Calculated properties

| Formula | Space group | Functional | Result |
|---|---|---|---|
| Cs2SrCl4 | #139 | r2SCAN0 | cell volume per atom 39.3 Å³ per atom |
| CsZnPO4 (cesium zinc phosphate) | #147 | DFT-r2SCAN | formation energy from the elements -2.31 eV/atom |
| Ru2SiP | Pmc21 | DFT-r2SCAN | cell volume per atom 13.3 Å³ per atom |
| KMnO2 | #122 | r2SCAN+rVV10 | density ρ 3.69 g/cm^3; decomposition energy (negative if stable) 112 meV per atom; cohesive energy 4.44 eV/atom |
| PdPtSi | #62 | DFT-r2SCAN | formation energy from the elements -0.75 eV/atom |
| CsTlF3 | #87 | r2SCAN+rVV10 | calculated Eg (direct) 3.19 eV |
| NaMnF4 | C2/m | r2SCAN+rVV10 | decomposition energy (negative if stable) 20 meV per atom |
| Nb3Ni | #223 | DFT-PBE | calculated Eg 0.00 eV |
| RbNa2CuS2 | #139 | DFT-HSE06 | calculated Eg (direct) 3.55 eV |
| Rb3Na3MgS4 | #186 | r2SCAN+rVV10 | magnetic moment 0.00 μB/atom |
| KCrVF6 | #216 | r2SCAN+U | density ρ 3.36 g/cm^3; decomposition energy (negative if stable) 1 meV per atom |
| IrTeCl | #59 | r2SCAN+rVV10 | density ρ 8.38 g/cm^3; cohesive energy 4.26 eV/atom; total density of states (TDOS) at EF 0.055 per eV per atom |
| SiI3 (hexaiododisilane) | #148 | rev-vdW-DF2 | formation energy from the elements -0.31 eV/atom |
| Li2SrAg2 | #139 | DFT-r2SCAN | formation energy from the elements -0.14 eV/atom |
| Ti2NbRh | #123 | DFT-r2SCAN | formation energy from the elements -0.45 eV/atom |
| Hg4SeS3 | Pm | PET-MAD, harmonic (on a structure that the potential relaxed and DFT didn't) | frequency of the softest zone-centre optic mode with a machine-learning interatomic potential (negative when imaginary) 27 cm-1; ω_max(Γ) (MLIP, no LO-TO splitting) 340 cm-1; minimum phonon frequency over cell-doubling q-points with a machine-learned interatomic potential (negative values denote imaginary frequencies) 14 cm-1; most negative phonon frequency (MLIP, 0 if no imaginary modes) 0 cm-1; highest phonon frequency from a machine-learned interatomic potential 355 cm-1; average vibrational frequency calculated with a machine-learned force field 136 cm-1 |
| LiCaCrF6 | #163 | r2SCAN+U | density ρ 3.23 g/cm^3; decomposition energy (negative if stable) -21 meV per atom |
| Zr2Fe3Al | #194 | DFT-r2SCAN | density ρ 6.83 g/cm^3; decomposition energy (negative if stable) -8 meV per atom; cohesive energy 5.14 eV/atom; total density of states (TDOS) at EF 0.57 per eV per atom |
| Pt3Sn4 | #194 | DFT-r2SCAN | formation energy from the elements -0.49 eV/atom |
| ZrIrSn | #216 | DFT-r2SCAN | formation energy from the elements -0.82 eV/atom |
| Sr2Au3P2I | #166 | DFT-PBE | density ρ 7.45 g/cm^3; decomposition energy (negative if stable) 106 meV per atom; cohesive energy 3.35 eV/atom |
| SrBeScF7 | #11 | DFT-r2SCAN | magnetic moment 0.00 μB/atom |
| W2Be10C7 | #166 | r2SCAN+rVV10 | cell volume per atom 7.4 Å³ per atom |
| La2SnS5 | #55 | DFT-r2SCAN | calculated Eg (direct) 0.32 eV |
| MgNi2H6 | #227 | DFT-r2SCAN | magnetic moment 0.10 μB/atom |
| Cs2CuHg2O4 | #10 | r2SCAN+rVV10 | formation energy from the elements -0.93 eV/atom |
| Ir4Sn7Sb6 | #148 | DFT-PBE | magnetic moment 0.00 μB/atom |
| Rb3FeO3 | P63/m | DFT-r2SCAN | largest atomic magnetic moment 3.38 Bohr magnetons; spontaneous magnetization 0.36 T |
| PtCuBe2 | #225 | DFT-PBEsol | formation energy from the elements -0.48 eV/atom |
| Cs3AuGe4 | #59 | r2SCAN+rVV10 | magnetic moment 0.00 μB/atom |
| Ca3NF3 | #221 | DFT-HSE06 | calculated Eg 3.37 eV |
| RhPdGa | #62 | DFT-r2SCAN | magnetic moment 0.00 μB/atom |